DFT results

Al8Ta [I4/mmm]
functional: SevenNet-0 (machine-learned potential)
atomic volume: 16.1 Å³/atom

Sn2GaAu2 [Cmc21]
functional: HSEsol
atomic volume: 23.4 Å³/atom